Calculated properties

Calculations on Rb$_2$PF$_6$Cl [C2/m] with r2SCAN meta-GGA yield an energy above the hull (EAH) of 24 meV per atom, an E$_{coh}$ per atom of 3.99 eV atom⁻¹ and a mass density of 3.11 g cm⁻³.
Calculations on C14H18N2OS [P-1] with r2SCAN+rVV10 yield a formation energy from the elements of -0.15 eV atom⁻¹.
Calculations on Ag$_3$Sc$_3$Ge$_2$Si [P$\bar{6}$2m] with r2SCAN meta-GGA yield an average Sc Bader charge of 1.58 e, an average Ag Bader charge of -0.51 e, an average Ge Bader charge of -1.29 e and an average Si Bader charge of -0.63 e.
Calculations on Pd$_{14}$ScY [P4/mmm] with r2SCAN meta-GGA yield a bare Drude plasma energy of 3.92 eV, a minimum principal-axis bare plasma energy ħω_p,min of 3.39 eV, a lowest-energy plasmon of 8.47 eV, a plasmonic figure of merit −ε′/ε″ at 633 nm of 0.15, a solar energy absorption of an opaque layer of 37 % and a luminous transmittance of a 10 nm thick film of 24 %.
Calculations on Ga$_3$La$_2$ [Cmce] with r2SCAN meta-GGA yield an average La Bader charge of 1.25 e and an average Ga Bader charge of -0.84 e.
Calculations on Pt$_2$YLaSi$_2$ [P$\bar{3}$m1] with r2SCAN meta-GGA yield a L* (CIELAB colour) of 79, an a* of 1, a CIELAB b* of 24 and a C* value in CIELAB color space of 24.
With r2SCAN meta-GGA, we obtain for InRhSc [Pnma] an indium 5p occupation number per atom of 2.3 and a band center ε_5p − E$_F$ of occupied In states of -3.03 eV.
Calculations on cobalt(II) sulfide [P6$_3$/m] with r2SCAN meta-GGA yield an absolute value of eQV_zz/h at the sulfur nucleus of 6.89 MHz and a highest NQR transition frequency for S of 3.55 MHz.